TASK run on ordered AuBr0.5I0.5 (P42cm), sheet, 1 layer (remark: doubtful) finished: ionization energy = 4.91 eV
r2SCAN run on SrCO3 (P21/m), (010) surface, 7.6 Å film finished: ionization energy = 6.10 eV
r2SCAN run on SnHgCs2Te4 (I-42m), (100) surface plane, 13.5 Å film finished: ionization energy = 5.28 eV
HISS run on SnCdK2S4 (C2), (100) surface plane, 17.7 Å film finished: ionization energy = 6.78 eV